{"formula": "orthorhombic NiCoB₂", "sg": "No. 38", "xc": "HSE06", "transverse sound velocity vt of the polycrystalline aggregate [km/s]": 4.451, "elastic Debye temperature θD [K]": 750.5}